First-principles data

## additional F atom in a-Ru80P20, average over structural realizations
DFT (r2SCAN) results
remark: not checked against measurements; leaves out a cell with no converged saddle; a learned potential made the glass
zero-point correction to the activation energy of permeation (from F2 gas): 0.02 eV